At the PBEsol level, the (100) surface of Mo2CoB2 (Immm) (7.9 Å film) (remark: doubtful: the cells may differ in a second way, such as a distortion that only some of them made, so their differences needn't come from the stated change) shows a workfunction of 4.6 eV.
At the PBEsol level, the (101̄1) Ir₄Ni surface (R3̄m, no. 166) (4.6 Å thick) shows a workfunction of 5.4 eV.
At the r²SCAN level, the (001) HfPdAu₂ surface (Pmmn, no. 59) (5.0 Å thick) (remark: doubtful) shows a workfunction of 4.6 eV.
According to r²SCAN, the (001) surface of Nb2W2Mo3 (C2/m) (21.1 Å film) has a workfunction of 3.8 eV.
According to LDA, a sheet of In2Sb2S3Te3 (Pm) (2 layers) (remark: doubtful) has a workfunction of 5.4 eV.
At the HSE06 level, the (101) ZrNbN surface (P4/nmm, no. 129) (9.1 Å thick) shows a workfunction of 3.9 eV.
According to r²SCAN, the (110) Au₅Zn₄Al surface (P4/mmm, no. 123) (8.9 Å thick) has a workfunction of 4.8 eV.
According to HSE06, the (110) WPt₃Cu₂ surface (P4/mmm, no. 123) (7.8 Å thick) has a workfunction of 5.0 eV.
At the HSE06 level, the (112̄0) CaMgAu₂ surface (R3̄m, no. 166) (9.3 Å thick) shows a workfunction of 3.7 eV.
According to HSE06, the (110) TiPtAu surface (I4mm, no. 107) (7.1 Å thick) has a workfunction of 4.8 eV.
According to r²SCAN, the (110) NbW₂Mo surface (Fm3̄m, no. 225) (4.5 Å thick) has a workfunction of 4.5 eV.
According to HISS, the (001) surface of V10Mo (C2/m) (16.8 Å film) has a workfunction of 3.9 eV.
At the PBEsol level, the (10-10) surface of HfNb2C3 (P-3m1) (8.3 Å film) shows a workfunction of 4.3 eV.
At the HISS level, the (010) surface of SrZnSn2 (P21/m) (6.8 Å film) shows a workfunction of 4.1 eV.
According to rev-vdW-DF2, the (110) surface of HfTiMoNi (P4mm) (11.2 Å film) has a workfunction of 4.4 eV.
At the PBEsol level, the (112̄0) CoPdNi₃ surface (R3m, no. 160) (5.1 Å thick) shows a workfunction of 4.7 eV.
At the r²SCAN level, a (100) film of TaIr2Ga (about 8 Å thick ({110} on the underlying tetragonal axes), with Cd for the outermost Ga) shows a workfunction of 4.8 eV.
At the EV93 level, the (100) HfNb₄N₅ surface (I4/m, no. 87) (3.5 Å thick) shows a workfunction of 2.9 eV.
At the r2SCAN+SOC level, the (101) Ta₄NbMo₅ surface (P4/mmm, no. 123) (9.4 Å thick) shows a workfunction of 3.9 eV.
According to MS-B86bl, the (110) Hf₄TiN₅ surface (I4/m, no. 87) (5.0 Å thick) has a workfunction of 2.6 eV.
At the r2SCAN+rVV10 level, the (112̄0) ScCu₄P₂ surface (R3̄m, no. 166) (3.9 Å thick) shows a workfunction of 4.5 eV.
At the PBEsol level, the (0001) CoNi₂Cu₂ surface (P3̄m1, no. 164) (10.2 Å thick) shows a workfunction of 5.0 eV.
At the r²SCAN level, the (101̄0) ZrIrAs surface (P6̄2m, no. 189) (17.0 Å thick) shows a workfunction of 3.6 eV.
At the r²SCAN level, the (100) ZrAuCu surface (I4mm, no. 107) (3.4 Å thick) shows a workfunction of 3.7 eV.